crystal	symmetry	system	theory	electronic DOS in a window of about ±0.4 eV centered on the Fermi energy [states/eV per atom]
GeP3Te4Y8	No. 166	neutral native Y interstitial (Y_{i}), 32 atoms/cell	DFT-PBEsol	0.412
Bi9La2Sr	No. 123	neutral Bi vacancy (V_{Bi}) (site 3 of 4), 24 atoms/cell	DFT-r2SCAN	0.533
Al6CoCu2Ir	No. 156	-	BLYP	0.277
LaRu2Si2Y	No. 99	Sr-for-La substitution (Sr_{La}), 25% Sr doping	SCAN	0.585